Simulation summary

Task: estimate the LDA result for MnCoB in Fmmm.
Answer: DOS within ~0.2 eV of EF 0.967 states/eV per atom, spin polarization ratio near the Fermi energy 15.33 % and largest single-site spin moment (m_max) 1.065 μB